crystal	space group	theory	result
Nb2PtGa	Pmmm	r²SCAN	computed band-gap energy 0.00 eV
ZnInGaTe3S	P1	r2SCAN+rVV10	conduction-band effective mass at 11° from [11−1] 0.18 m_e; conduction-band effective mass at 18° from [101] 0.22 m_e; conduction-band effective mass at 24° from [011] 0.36 m_e
Y8CO4N3	R-3m	r²SCAN	formation enthalpy -2.45 eV atom⁻¹
Y2ScZn	Imm2	r²SCAN	computed band-gap energy 0.00 eV
Ga3Nb4Y2C3	C2/c	r²SCAN	Bader partial charge averaged over Y sites 1.65 e; Bader partial charge averaged over Nb sites 1.27 e; Bader partial charge averaged over Ga sites -0.90 e; Bader partial charge averaged over C sites -1.90 e
AgKPO4	Pna21	r²SCAN	electron effective mass along c 0.82 m_e; electron effective mass along a 18 m_e; me* along b 28 m_e
Al3Zn5Ca2	P-4m2	r²SCAN	Vzz at the Ca nucleus 1.20 ×10²¹ V/m²; calcium electric field gradient (EFG) asymmetry parameter 0.08; absolute value of eQV_zz/h at the calcium nucleus 1.19 MHz; highest ν_NQR(Ca) 0.254 MHz
BiHgSb	P21/m	r2SCAN+rVV10	plasma frequency 2.55 eV; root-mean-square Fermi velocity 6.63 ×10⁵ m/s; ρ0 × λ 54.5 ×10⁻¹⁶ Ω m²; minimum plasma frequency 2.42 eV; max. plasma freq. 2.66 eV; electrical resistivity times electron mean free path (ρ·λ) for transport along the best axis 52.8 ×10⁻¹⁶ Ω m²
ZnSr2Br6	P21/c	r2SCAN + SOC	energy separation of the spin-split valence bands 0.00 meV; valence-band linear Rashba/Dresselhaus spin-splitting coefficient 0.00 eV Å; conduction-band spin splitting 0.00 meV; linear spin-splitting coefficient of the conduction band 0.00 eV Å
Sc6Ag5Bi	Immm	r²SCAN	second-order elastic constant C44 39.1 GPa; second-order elastic constant C55 12.1 GPa; second-order elastic constant C66 47.0 GPa
SrB6	Pm-3m	r²SCAN	compression modulus 153 GPa
Dy3SmNa4S8	R-3m	r²SCAN	Dy–S nearest-neighbor distance 2.75 Å; Sm–S nearest-neighbor distance 2.79 Å; Na–S nearest-neighbor distance 2.89 Å